compound & system & theory & remark & Q_Bader of Cl (ground state) [e] & QTAIM charge of Cl in the presence of the core hole, including the hole's charge [e] & Bader electron gain ΔN of the adsorbate in response to core ionization (overestimates the transferred charge) \\
\hline
clean m-ZrO₂(1̄11) & Cl atom (bonded to Si, and to Zr of the surface; Cl-Si 2.15 Å, Cl-surface Zr 2.81 Å) of intact adsorbed SiHCl3, areal coverage of 0.75 per square nanometer & r²SCAN on r²SCAN+rVV10 geometries & at best metastable, as a reacted form is lower & -0.73 & 0.00 & 0.19 \\